Simulation summary

r²SCAN with spin–orbit coupling gives valence-band holes in BaSc2(SeO3)4 (P-1, #2) a maximum power factor per unit relaxation time (PF/τ) at 300 K of 8.1 ×10¹⁰ W/(m K² s), a maximum power factor per unit relaxation time (PF/τ) at 600 K of 12 ×10¹⁰ W/(m K² s) and a maximum power factor per unit relaxation time (PF/τ) at 900 K of 13 ×10¹⁰ W/(m K² s).

r²SCAN and r²SCAN+rVV10 predicts that AgZn2InTe4 (I-42m, #121) has a max. polar LO freq. of 193 cm⁻¹.